Calculated properties

compound; symmetry; functional; calculated band-gap energy [eV]
monoclinic KNaZrSe₃; C2/c; r²SCAN+rVV10; 1.71